Calculated properties

formula  space group  system  method  remark  result
MgTe  No. 160  hole carriers  r2SCAN + SOC  -  Seebeck coefficient at 900 K and a carrier concentration of 1e+18 cm⁻³ 695 uV/K; Seebeck coefficient at 900 K and a carrier concentration of 1e+19 cm⁻³ 497 uV/K; Seebeck coefficient at 900 K and a carrier concentration of 1e+20 cm⁻³ 301 uV/K; Seebeck coefficient at 900 K and a carrier concentration of 1e+21 cm⁻³ 125 uV/K
Cu₃NbSe₂S₂  No. 35  -  r2SCAN  -  average total dielectric constant (electronic + ionic) 6.9; average polar phonon energy 42 meV; average phonon energy 23 meV
BaTb₂ZnO₅  No. 62  absolute temperature 600 K  r2SCAN  -  cubic anharmonic force as a percentage of the harmonic force at classical thermal displacements 21; percentage contribution of four-phonon processes to the scattering of heat-carrying phonons 14; percentage of lattice thermal conductivity from wave-like tunnelling 34
Rb₂K₂BeAs₂  No. 166  -  r2SCAN+rVV10  -  mean vibrational wavenumber of the Rb sublattice 69 cm-1; mean vibrational wavenumber of the K sublattice 96 cm-1; mean vibrational wavenumber of the Be sublattice 452 cm-1; mean vibrational wavenumber of the As sublattice 111 cm-1
forsterite (Mg2SiO4)  Pnma  -  r2SCAN  -  mean vibrational wavenumber of the Mg sublattice 325 cm-1; mean vibrational wavenumber of the Si sublattice 596 cm-1; mean vibrational wavenumber of the O sublattice 508 cm-1
Ba2SrRuO6  I4/m  at 300 K  r2SCAN  -  κph ∥ a 1.2 W/m-K; lattice contribution to the b-axis thermal conductivity 1.2 W/m-K; c-axis lattice thermal conductivity 1.2 W/m-K
RuBr₃  No. 59  hole carriers  r2SCAN + SOC  The undoped crystal's own electrons and holes change the coefficient by 10 μV/K or more up to 10²⁰ per cm³ at 300 K, up to 10²¹ at 600 K and up to 10²¹ at 900 K, and the second set's often at heavier doping and lower temperature too. Those values, of which some even have their sign reversed, hang on the gap, and on giving electrons and holes the same relaxation time. r2SCAN usually makes a gap too narrow. HSE06 gives these bands a gap of 1.11 eV; The holes are so heavy that they may hop rather than move in bands, which the calculation assumes  Seebeck coefficient at 600 K and a carrier concentration of 1e+18 cm⁻³ -118 uV/K; Seebeck coefficient at 600 K and a carrier concentration of 1e+19 cm⁻³ -114 uV/K; Seebeck coefficient at 600 K and a carrier concentration of 1e+20 cm⁻³ -78 uV/K; Seebeck coefficient at 600 K and a carrier concentration of 1e+21 cm⁻³ 146 uV/K
Ca₂GaGeN  No. 11  -  r2SCAN  -  ωLO,max 697 cm-1
CuMg₂V₂O₈  No. 14  -  HSE06  -  high-frequency dielectric constant ε∞ 3.87; refr. index 1.97; double refraction 0.100; normal-incidence reflectivity from ε∞ 0.106; αel 16.8 Å³ per formula unit
InGaAlSb₃  No. 44  -  HSE06 + SOC  -  intrinsic carrier density at 600 K 5.4e+15 per cm³; intrinsic carrier density at 900 K 1.7e+17 per cm³
filled skutterudite BaRu₄Sb₁₂  -  -  r2SCAN  without LO-TO splitting  highest optical phonon frequency at Γ 218 cm-1
LaOs₂Si₂  No. 139  -  PBEsol + SOC  -  a-axis resistivity at 300 K 31 μΩ-cm; ρ (I ∥ c) at 300 K 13 μΩ-cm